Calculated properties

According to HSE06 on r²SCAN+rVV10 geometries, m-phase HfO2 (P21/c) with a titanium content of 6.25% of all cations (in-plane cell vectors of the polar phase's (001) plane scaled by -2% biaxial strain, own orientation of lowest energy, one special quasi-random Hf30Ti2O64 cell) (remark: not checked against measurements) has a shift of the highest occupied level from its position in the polar Pca2_1 film, using anion alignment of -0.08 eV and a ΔE_CBM vs polar Pca21 film (anion alignment) of 0.01 eV. According to one-shot HSE06 on r²SCAN+rVV10 orbitals and geometries, a polar o-phase (Pca21) ZrO2 (111) film with 5 layers of metal ions and vacuum on both sides (polarization along c, per 46 Å² cell: 3 H2O on each side, 1 H⁺ removed from the positive side and added to the negative side) (remark: not checked against measurements; sensitive to the arrangement of H; the k-mesh can miss a band edge) has an ionisation energy of the positively polarised face of 6.65 eV, an ionization energy (IE) at the face with negative polarization charge of 7.08 eV, an EA of the positively polarized surface of 0.99 eV, an electron affinity χ of the negatively poled surface of 1.42 eV and a calculated energy gap (counting any surface states) of 5.66 eV. According to ωB97X-D3(BJ), gaseous PtH(acac)2Cl (acac: acetylacetonate) (remark: a species has a lower, rearranged form) has a molecular dipole moment of 5.66 D. According to HSE06 on r²SCAN geometries, an O atom (bonded to 1 In, 2 Ga and 1 Zn at 1.90 to 2.36 Å) in a-InGaZnO4 at a low density of 5.53 g/cm³ (non-defective cell, melt-quench realization 8) (remark: such values missed their lab check; a learned potential made the glass) has a nuclear quadrupole coupling constant C_Q of ¹⁷O of -2.51 MHz. According to transition-state theory on r²SCAN+rVV10, the reaction Al-O + H2O → Al-OH + H-O of one molecule with one Al-O bond in amorphous MgAl2O4 (at one 1.91 Å bond picked as typical, with the attacked Al bonded to 6 O, and the leaving O to 3 Al and 1 Mg at angles of 91°, 95° and 166° to the bond) (remark: not checked against measurements; a learned potential made the glass; other bonds change too; includes the molecule's move from another atom, where it may react more easily; no tunnelling or back reaction) has a lg A at 25 °C (prefactor A in s⁻¹, incl. ZPVE contribution) of 13.5, a lg A at 400 °C (prefactor A in s⁻¹, incl. ZPVE contribution) of 13.3 and a lg A at 900 °C (prefactor A in s⁻¹, incl. ZPVE contribution) of 13.3. According to B2GP-PLYP-D3(BJ)//ωB97X-D3(BJ), the gas-phase dissociative ionization e⁻ + SbH2(iPr) → SbH(iPr)⁺ (rearranged) + H + 2 e⁻ (remark: not checked against measurements) has a thermodynamic threshold (T = 0 K) of 10.31 eV. At the r2SCAN level, the oxygen self-interstitial neighboring a titanium-on-hafnium substitution (O_i–Ti_Hf) in monoclinic HfO2 (space group P21/c) (charge +2, C1 symmetry, atom: the defect's O, with 2 O, 1 Ti and 1 Hf as neighbours) shows an on-site force constant along the stiffest axis (all other atoms fixed) of 23.9 eV/Å², an intermediate principal value of the onsite force-constant tensor Φii (all other atoms clamped) of 15.0 eV/Å² and an on-site force constant along the softest direction (all other atoms fixed) of 5.31 eV/Å². According to r²SCAN-D4//ωB97X-D3(BJ), the gas-phase dissociative electron attachment e⁻ + MoO2Cl2(SMe2) → MoOCl2(SMe2)⁻ + O (remark: not checked against measurements) has a thermodynamic threshold (T = 0 K) of 4.29 eV.